crystal	symmetry	case	method	remark	result
HgPtCl6	C2/m	-	r2SCAN meta-GGA	doubtful: it includes the strain energy of another functional's geometry	formation energy -0.62 eV per atom
CaBiO2Cl	P21/m, No. 11	-	LAK	-	calculated smallest direct gap 4.362 eV
(100)-oriented YRhBi2 surface	P4/nmm, No. 129	4.5 Å thick	GGA-PBEsol	-	work function 4.06 eV
CaAlSiN3	P21	(100) surface, 14.7 Å film	GGA-PBEsol	-	ionization energy 3.76 eV
Ca2PbI6	P-31m, No. 162	-	DFT-LDA	doubtful: it includes the strain energy of another functional's geometry	formation energy -1.63 eV per atom
Sr2InSn	Fm-3m, No. 225	-	r2SCAN meta-GGA	-	formation energy -0.60 eV per atom
(110)-oriented TiWN surface	I41md, No. 109	6.0 Å thick	HSE06 hybrid DFT	-	calculated band gap 0.00 eV
CoC4N2H4Cl2	-	As(C) in a sheet, 1 of 8 replaced	r2SCAN+rVV10	-	net spin moment of the cell 5 μB; largest spin moment on one atom 2.450 μB
RbK2H2F	I4/mmm	(100) surface, 7.9 Å film	HSE06 hybrid DFT	-	ionization energy 3.90 eV
Ba4Bi2O	P21/m	neutral Cu interstitial, 28-atom cell	r2SCAN+D3(BJ)	-	calculated widest gap near the Fermi level 1.052 eV; calculated gap between filled and empty levels 0.000 eV
CaZn	Cmcm, No. 63	neutral Ca(i), 24-atom simulation cell	SOGGA11	-	density of states within about 0.4 eV of the Fermi level 0.721 states/eV per atom
NbRh	P2/m, No. 10	-	r2SCAN meta-GGA	-	lattice constant a 4.868 Å; lattice constant b 2.837 Å; lattice constant c 7.021 Å
Ru4NiAl5	C2/m	-	PET-OMat-S (machine-learned potential)	-	volume 13.3 Å³ per atom
(100)-oriented Rb4OBr2 surface	I4/mmm, No. 139	13.5 Å thick	HSE06 hybrid DFT	-	ionization energy 2.96 eV
HfZr3Se8	R-3m, No. 166	atomically thin sheet, 3-layer	r2SCAN+D3(BJ)	-	electron affinity 5.27 eV
Cr2Ti3NbN6	P3m1	Mo substituting for Nb, 1 in 4	HSE06 hybrid DFT	-	net spin moment of the cell 20.14 μB; largest spin moment on one atom 2.576 μB